First-principles data

[RPBE] rhombohedral VCoSi₄ (R3̄m, no. 166) (remark: doubtful: it includes the strain energy of another functional's geometry): formation energy from the elements = -0.2 eV per atom